DFT results

* ordered Si0.5Ge0.5 (F-43m, no. 216), PKA on the Si sublattice, bonded to 4 Ge, 144-atom cell at 0 K, kicked along [1 1 0.17], 28° from pointing at a bonded neighbour, on a line that passes 0.5 Å from the Si atom 3.9 Å ahead: r2SCAN molecular dynamics largest single-atom E_kin excluding the struck atom, following a recoil of 6.91 eV 2.0 eV, largest single-atom E_kin excluding the struck atom, following a recoil of 8.29 eV 2.4 eV, largest single-atom E_kin excluding the struck atom, following a recoil of 9.95 eV 2.8 eV, largest single-atom E_kin excluding the struck atom, following a recoil of 11.9 eV 3.3 eV, largest single-atom E_kin excluding the struck atom, following a recoil of 14.3 eV 3.8 eV, largest single-atom E_kin excluding the struck atom, following a recoil of 17.2 eV 4.5 eV
* (100)-oriented anatase TiO2/GeO2 superlattice, 1 and 1 cation planes in turn, stress-free, space group P21/m: DFT (PBEsol) (remark: not checked against measurements) lowest zone-center optical phonon frequency of the 24-atom cell without LO-TO splitting 69 1/cm, max. optical phonon freq. at Γ (24-atom cell, no NAC) 812 1/cm
* amorphous Ga-Zn-O with Ga:Zn = 5:1, Zn atom (neighbours O at 1.97, 1.97, 2.01 and 2.13 Å; H at 1.83 Å; nearest metal Ga at 2.85 Å; 1.83 Å from the defect) at interstitial H (charge 0; as H on metal; nearest metals Zn at 1.8 Å, Zn at 2.3 Å, Ga at 2.5 Å, Ga at 2.9 Å and Ga at 3.1 Å): DFT (r2SCAN) (remark: a learned potential made the glass; the isotropic part lacks core polarization; this form is never the stable one in HSE06) A_iso(⁶⁷Zn) -36.2 MHz, ⁶⁷Zn hyperfine tensor eigenvalue closest to zero -21.5 MHz, principal ⁶⁷Zn hyperfine coupling constant of intermediate magnitude -40.0 MHz, largest-magnitude principal value of the ⁶⁷Zn hyperfine tensor -47.1 MHz
* isolated neutral Rh–Re atom pair, lowest electronic state found, relative to the separate atoms: scalar-relativistic PBE0 (remark: not checked against measurements; lacks spin-orbit coupling, which matters here) interaction energy ΔE_int at 1.1 Å 140.0 eV, interaction energy ΔE_int at 1.2 Å 83.81 eV, interaction energy ΔE_int at 1.3 Å 49.25 eV, interaction energy ΔE_int at 1.4 Å 28.11 eV, interaction energy ΔE_int at 1.5 Å 15.31 eV, interaction energy ΔE_int at 1.6 Å 7.693 eV
* InGaZnO4 quenched into the amorphous state at 270 K ps⁻¹, O atom (bonded to 1 In, 1 Ga and 2 Zn at 1.85 to 2.45 Å), defect-free, quenched sample 3: LAK on r2SCAN geometries (remark: such values missed their lab check; a learned potential made the glass) C_Q (e²qQ/h) of ¹⁷O 2.28 MHz
* reaction Sb(SiH3)3⁺(g) → Sb(SiH3)2(g) + SiH3⁺(g): ωB97M-V//ωB97X-D3(BJ) (remark: not checked against measurements) ΔE of dissociation at 0 K 2.70 eV
* solid Ru(tfac)2(CO)2, molecular crystal, space group P-1, 2 formula units per primitive cell, an ordered model of a disordered crystal: r2SCAN+rVV10//rev-vdW-DF2 (remark: the same calculation in rev-vdW-DF2 missed its lab check on differences between like compounds; melting and decomposition are ignored) vapour pressure at 0 °C expressed as log₁₀(p/Pa) -4.4, vapour pressure at 25 °C expressed as log₁₀(p/Pa) -2.5, vapour pressure at 50 °C expressed as log₁₀(p/Pa) -1.0, vapour pressure at 100 °C expressed as log₁₀(p/Pa) 1.5, sublimation temperature T_sub at a vapour pressure of 1 mmHg 387 K
* Ge-doped t-HfO2 (P42/nmc, 18.8% Ge on cation sites), stress-free, one quasi-random Hf26Ge6O64 cell: DFT-LDA (remark: not checked against measurements; the tetragonal cell is distorted, and is tetragonal only on average) short lattice constant of the pseudocubic cell 4.943 Å, intermediate pseudocubic lattice parameter 4.976 Å, longest pseudocubic lattice parameter 5.170 Å
* clean Cu(111) vs. amorphous HfO2 with 6.7 OH/nm², initial uptake of (cyclopentadienyl)tris(dimethylamido)hafnium after the inhibitor 1,3-dimethylimidazol-2-ylidene (100 Pa; a layer with a one-molecule gap in each cell wherever it stays), precursor at 10 Pa: transition-state theory on optB88-vdW//r2SCAN+rVV10 (no better than guessing on published processes) (remark: r2SCAN+rVV10 missed its lab check on sticking probabilities; first steps on ideal surfaces, not a film's selectivity; one patch of a glass that a learned potential made; this approach missed its lab check on selectivity; uptake on Cu(111) is rough) log10 of the Cu(111)/HfO2 uptake rate ratio at 250 °C -13.0, log10 of the Cu(111)/HfO2 uptake rate ratio at 350 °C -11.9
* Si, interstitial platinum, in its lowest form at each charge: hybrid DFT (HSE06) (0/+) CTL above the VBM 0.03 eV, pressure coefficient of the energy separation from the VBM up to the (+1/0) level -7 meV/GPa, pressure derivative of the (+1/0) level depth below the conduction-band minimum -11 meV/GPa
* neutral Si–N hydrolysis of Si(NH2)(OH)2-N(SiH3)2 (Si3N4 cluster model) in water, 3 further explicit waters, in pure water, associative path: PBE0-D3(BJ)/SMD//B3LYP-D4 (remark: this method missed its lab check) G(reactant complex) − G(separated reactants) at 25 °C 8.2 kJ/mol, Gibbs free energy of the first transition state (Si-O bond formation and 2 H transfers) relative to the separated reactants at 25 °C 54.1 kJ/mol, ΔG(INT1, adduct) at 25 °C relative to separated reactants 4.3 kJ/mol, free energy of intermediate 2 (an adduct) with respect to the isolated reactants at 25 °C 53.7 kJ/mol, G_rel of the product complex (25 °C, reference: infinitely separated reactants) -30.6 kJ/mol
* LaI2 (I4/mmm), r2SCAN structure: r2SCAN+SOC (remark: without dispersion, so weakly bound layers or chains may lie too far apart) ρλ along the a axis at constant λ 28.1 ×10⁻¹⁶ Ω m², product of bulk resistivity and electron mean free path for current along c, with constant mean free path 987 ×10⁻¹⁶ Ω m², ρ0λ from the directionally averaged conductivity in the constant-mean-free-path approximation 41.6 ×10⁻¹⁶ Ω m²
* isolated neutral Mg–Sr atom pair, lowest electronic state found: scalar-relativistic r2SCAN excitation energy from the lowest to the next electron configuration found at 1 Å 0.15 eV, excitation energy from the lowest to the next electron configuration found at 1.1 Å 0.06 eV, excitation energy from the lowest to the next electron configuration found at 1.2 Å 0.15 eV, excitation energy from the lowest to the next electron configuration found at 1.3 Å 0.60 eV, excitation energy from the lowest to the next electron configuration found at 1.4 Å 0.81 eV, excitation energy from the lowest to the next electron configuration found at 1.5 Å 0.85 eV
* amorphous In-Ga-O with In:Ga = 2:1, O atom (bonded to 2 In and 1 Ga; 1.63 Å from the defect) at interstitial H (charge -1; as a hydroxyl; nearest metals In at 2.5 Å, Ga at 2.5 Å, In at 2.6 Å, In at 2.6 Å and In at 2.9 Å): DFT (r2SCAN) (remark: not checked against measurements; a learned potential made the glass; it may ionize in a larger cell; metals trap two of the electrons, and in HSE06 such forms are almost never as stable as charge +1; includes a lasting rearrangement of the glass; without the cell's charged background, about 0.2 eV higher per unit of positive charge; with the core hole its sign may differ) initial-state ΔBE(O 1s) vs. the O mean in the defect-free film -0.12 eV, defect-induced initial-state shift in the O 1s binding energy of the same atom 0.19 eV
* 4-atom Cu cluster on bare hexagonal La2O3(0001), lowest form found, unreacted with the surface: DFT (PBEsol) (remark: the same calculation in r2SCAN+rVV10 missed its lab check) energy per atom to break the cluster up completely into isolated adatoms on the surface 1.34 eV, E_detach (one atom to an isolated adatom) 2.03 eV, energy per atom relative to the bulk metal 1.49 eV, binding energy per atom relative to free atoms (positive = bound) 2.59 eV, energy cost of dividing into two surface-bound clusters with 2 and 2 atoms 1.45 eV
* In-Ga-Zn oxide (amorphous, 3:1:2 metal atomic ratio), O atom (bonded to 1 In and 3 Zn at 1.93 to 2.22 Å), defect-free, quenched sample 6: HSE06 on r2SCAN geometries (remark: such values missed their lab check; a learned potential made the glass) C_Q (e²qQ/h) of ¹⁷O -2.45 MHz
* H-covered Ge(110) surface, apart from the reacting sites, reaction SiH3CH3(g) → SiH3* + CH3* (dissociative adsorption) at two bonded surface atoms (bare Ge and bare Ge), 1.36 nm² cell: transition-state theory on HSE06-D3(BJ)//r2SCAN+rVV10 with a CCSD(T) cluster correction (remark: r2SCAN+rVV10 missed its lab check on barriers) common logarithm of the barrier-crossing frequency per free site, in s⁻¹, from the gas at 1 Torr and 300 °C -10.6, common logarithm of the barrier-crossing frequency per free site, in s⁻¹, from the gas at 1 Torr and 400 °C -8.8, common logarithm of the barrier-crossing frequency per free site, in s⁻¹, from the gas at 1 Torr and 500 °C -7.5, base-10 logarithm of the rate constant (s⁻¹) at 300 °C, with the adsorbed state as the initial state -3.6, base-10 logarithm of the rate constant (s⁻¹) at 400 °C, with the adsorbed state as the initial state -1.4, base-10 logarithm of the rate constant (s⁻¹) at 500 °C, with the adsorbed state as the initial state 0.3
* gas-phase dissociative ionization e⁻ + SbCl2(SMe) → SbCl2 + SMe⁺ + 2 e⁻: ωB97M-V//ωB97X-D3(BJ) (remark: not checked against measurements) thermodynamic threshold energy at 0 K 11.69 eV
* the gas-phase dissociation CHF2CN⁺ → CHF2⁺ + CN, parent molecule: difluoroacetonitrile: ωB97M-V//ωB97X-D3(BJ) (remark: not checked against measurements) ΔE of dissociation at 0 K 0.66 eV
* wurtzite GaN with 16.7% Ca and 8.33% Ta on the cation sublattice, stress-free, one quasi-random Ga36Ca8Ta4N48 cell, single domain: DFT (PBEsol) (remark: not checked against measurements) e33 1.04 C/m2, e31 -0.43 C/m2, e15 -0.30 C/m2, e31,f -0.88 C/m2
* gas-phase reaction WCp2H2 + H2O → WCp2H(OH) + H2: PBE0-D3(BJ) (remark: not checked against measurements) ΔH_rxn at 298 K 39.1 kJ/mol, molar reaction entropy Δ_rS_m at 298 K and 1 bar -30 J/(mol K)
* SiO2 in the amorphous state, reaction Si-O + H2S → Si-SH + H-O of one molecule with one Si-O bond, at one 1.62 Å bond picked as typical, with the attacked Si bonded to 4 O, and the leaving O to 2 Si at an angle of 142° to the bond, at the transition state: r2SCAN+rVV10 (remark: a learned potential made the glass) imaginary normal-mode frequency with the remainder of the glass matrix immobilized 304 1/cm, distance between the attacked Si and the leaving O 1.91 Å, separation between the Si under attack and the incoming molecule's S 2.44 Å, r(S_mol···H_transferred) 1.73 Å, distance between the leaving O and the transferred H 1.12 Å
* gaseous Ni(CO)3(py), py: pyridine: PBE0-D3(BJ) Ni-L bond length (L bound through C) 1.779 Å, Ni-L bond length (L bound through N) 2.058 Å, intrinsic atomic orbital (IAO) charge of the central Ni atom 0.65 e, Bader charge of the central Ni atom 0.51 e
* p(2×1)-O/Mo(110) (0.5 ML, threefold hollow), surface Mo atom (bonded to O and 10 Mo, and to O and C of the adsorbate; 1.2 Å below the adsorbate-free surface's top heavy atom; one of 2 alike) beside intact adsorbed CoCp(CO)2, coverage 0.89 per nm²: r2SCAN+rVV10 bond distance R(Mo–O) 2.07 Å, min. Mo-Mo bond distance 2.63 Å, maximum Mo–Mo bond length 3.32 Å, molybdenum–oxygen bond distance to the adsorbate 2.15 Å, molybdenum–carbon bond distance to the adsorbate 2.27 Å
* a 5-atom Ru cluster on Ru(0001), lowest heaped or upright form: r2SCAN+rVV10 closest Ru···Ru contact within the cluster 2.41 Å, shortest interatomic distance to Ru in the surface 2.44 Å, overall charge state of the cluster from Bader charge analysis 0.14 e, total Hirshfeld spin moment of the cluster 3.8 μB, cluster–support adhesion energy, E_adh (gas-phase cluster fixed in the adsorbed geometry as reference, positive for binding) 13.24 eV
* perovskite superlattice with SrTiO3 and CaTiO3 layered parallel to the (111) plane, 1 and 1 cation planes in turn, stress-free, space group Pmn21, pseudocubic axes a ≤ b ≤ c: DFT-LDA (remark: the same calculation in r2SCAN+rVV10 missed its lab check; the cell is polar, so this may be a frozen ferroelectric's response; omits the quantum motion that keeps real SrTiO3 non-polar) soft-mode frequency along the a axis 102 1/cm, wavenumber of the soft transverse optical phonon polarised along b 103 1/cm, polar soft-mode frequency ωSM along c 103 1/cm, soft-mode share of the a-axis lattice permittivity 0.91, relative contribution of the soft mode to the lattice dielectric constant along b 0.51, soft-mode dielectric strength normalised to the sum over all polar phonons (E ∥ c) 0.51
* gaseous IrCp(cod), name: (1,5-cyclooctadiene)(cyclopentadienyl)iridium: binary-encounter-Bethe (BEB) theory on Hartree-Fock orbitals with an ωB97M-V threshold (remark: not checked against measurements; Hartree-Fock's electronic state may differ from DFT's) electron-impact ionisation rate coefficient for Maxwellian electrons at kT = 2 eV 1.6e-15 m³/s, electron-impact ionisation rate coefficient for Maxwellian electrons at kT = 3 eV 9.8e-15 m³/s, electron-impact ionisation rate coefficient for Maxwellian electrons at kT = 5 eV 5.4e-14 m³/s, electron-impact ionisation rate coefficient for Maxwellian electrons at kT = 10 eV 2.6e-13 m³/s
* clean W(110), reaction MoO2Cl2 → MoO2Cl* + Cl* at a full inhibitor layer of acetic acid (bound by AcOH → C2H3O2* + ½ H2; 7.4 per nm²), 1.48 nm² cell, gas at 10 Pa: transition-state theory on rev-vdW-DF2//r2SCAN+rVV10 (remark: not checked against measurements; from a constrained structure, not a true saddle; the adsorbed precursor is ionized, so this holds only at about one per cell; the inhibitors move aside, over an unknown barrier; with estimated vibrations) Arrhenius activation energy of the reaction from the adsorbed state at 400 °C 1.83 eV, log10 of the rate constant from the adsorbed state in s⁻¹ at 400 °C -2.0, log10 of the site-normalised forward rate (s⁻¹) at 400 °C, reverse step neglected -10.0
* zinc-blende AlP (F-43m), Sb on Al's site, neutral, 1e20 defects/cm³: r2SCAN + T-matrix and Boltzmann transport (remark: this method missed its lab check) lattice contribution to the thermal conductivity at 200 K 36.3 W/(m·K), lattice contribution to the thermal conductivity at 400 K 25.2 W/(m·K), lattice contribution to the thermal conductivity at 600 K 19.3 W/(m·K)
* amorphous In-Zn-O with In:Zn = 1:5, Zn atom (bonded to 3 O; to 4 O without the defect; 2.65 Å from the defect) at an O vacancy (charge +2; the missing O was bonded to 4 Zn; nearest metals Zn at 2.1 Å, Zn at 2.5 Å, Zn at 2.6 Å, Zn at 2.7 Å and Zn at 3.7 Å): HSE06 on r2SCAN geometries (remark: such values missed their lab check; a learned potential made the glass; includes a lasting rearrangement of the glass) ⁶⁷Zn NMR quadrupolar coupling parameter C_Q 49.4 MHz
* sandwich of non-crystalline Ta2O5 between TiN(001) slabs (oxygen content raised by 5.2 atoms per nm²), model's 39 Ti atoms bonded to six N in the electrode in a stack: PBEsol on r2SCAN geometries (remark: atoms' shifts narrowly missed their lab check; one small model of the interface) initial-state ⟨ΔEB⟩ of Ti 2p referenced to the mean line inside the electrode 0.08 eV, lowest Ti 2p binding energy shift in the initial-state approximation, relative to the average binding energy in the electrode interior -0.02 eV, max. initial-state Ti 2p BE shift vs. the mean BE inside the electrode 0.20 eV
* the gas-phase dissociative electron attachment e⁻ + OiPr → iPr + O⁻, parent molecule: isopropoxyl radical: B2GP-PLYP-D3(BJ)//ωB97X-D3(BJ) (remark: not checked against measurements) thermodynamic threshold energy at 0 K 2.41 eV